First-principles data

When Pd12Cu6Bi (R-3) is calculated with r²SCAN, the unsigned quadrupole coupling constant (QCC) of Bi is 79.1 MHz and the frequency of the uppermost Bi NQR line is 13.2 MHz.
When NaErSi₂O₆ (C2/c) is calculated with HSE (remark: 4f levels left out), the calculated Eg^dir is 6.79 eV.